Calculated properties

Formula	Space group	Case	Functional	Ionization potential [eV]
Cs$_2$PdBi$_2$	Cmcm	(010) surface plane, d$_{slab}$ = 15.1 Å	DFT-PBEsol	2.51
Ba$_2$CdB$_2$O$_6$	C2/m	(100) surface plane, d$_{slab}$ = 4.2 Å	r2SCAN+D3(BJ)+SOC	3.87
In$_2$Ga$_2$BAs$_5$	I$\bar{4}$m2	(100) surface plane, d$_{slab}$ = 7.9 Å	optB88-vdW	4.51
Ca$_2$CuF$_8$	C2/m	(100) surface plane, d$_{slab}$ = 8.9 Å	GAM	7.34